With r2SCAN ΔSCF on r2SCAN+rVV10 geometries, we obtain for a surface Ga atom (bonded to 3 N, and to Cl of the adsorbate; level with the adsorbate-free surface's top heavy atom) beside intact adsorbed AlMe2Cl on pristine GaN (101̄0) facet (θ = 1.01 nm⁻²) (remark: its lab check passed, but had no case like this; its calibration, in a metal, may not carry over; at best metastable, as a reacted form is lower) a Ga 2p3/2 BE (vs. E_vac of the adsorbate-free surface, one-point calibration to experiment) of 1122.40 eV.
With HSE06 ΔSCF on r2SCAN+rVV10 geometries, we obtain for a surface Ga atom (bonded to 3 O, and to O of the adsorbate; 0.1 Å below the adsorbate-free surface's top heavy atom) beside intact adsorbed acetylacetone (enol) on bare β-Ga2O3(010) (coverage 0.73 per nm²) (remark: its lab check passed, but had no case like this; the surface is metastable, as it has a lower form; its calibration, in a metal, may not carry over; at best metastable, as a reacted form is lower; a bond of the surface opens) a Ga 2p3/2 BE (vs. E_vac of the adsorbate-free surface, one-point calibration to experiment) of 1122.95 eV.
Calculations on a surface Ga atom (bonded to 3 As, and to F of the adsorbate; 0.2 Å below the adsorbate-free surface's top heavy atom) beside reacted F2 (split into F (on As) and F (on Ga)) on bare GaAs(110) (coverage 0.74 per nm²) with r2SCAN ΔSCF on r2SCAN+rVV10 geometries (remark: its lab check passed, but had no case like this; its calibration, in a metal, may not carry over; other products may be lower) yield a Ga 2p3/2 BE (vs. E_vac of the adsorbate-free surface, one-point calibration to experiment) of 1121.78 eV.